Computed values

Calculations on orthorhombic Nb$_3$WO$_8$ [Immm, No. 71] (20 GPa) with GGA-PBE yield a density of states within about 0.4 eV of the Fermi energy of 0.425 states/eV per atom.